ordered Sr0.5Ca0.5CdBr4, two-dimensional crystal
functional: DFT-LDA
remark: doubtful: it includes the strain energy of another functional's geometry
alloy formation energy referenced to the corresponding CaCdBr4 and SrCdBr4 sheets: 0.556 meV atom⁻¹

ordered Sr0.25Ca0.75CdBr4, two-dimensional crystal
functional: MACE-MPA-0 (machine-learned potential)
alloy formation energy referenced to the corresponding CaCdBr4 and SrCdBr4 sheets: 1.079 meV atom⁻¹